DFT results

| compound | case | method | remark | nearest-neighbour distance from Ru [Å] |
|---|---|---|---|---|
| Ru interstitial in a-GeSe | charge +3, mean over cells' lowest sites | r²SCAN | this method missed its lab check; a learned potential made the glass; charge or spin leaves the guest in some cells | 2.33 |
| Ru interstitial in a-WO₃ | charge +2, mean over cells' lowest sites | r²SCAN | this method missed its lab check; a learned potential made the glass | 1.90 |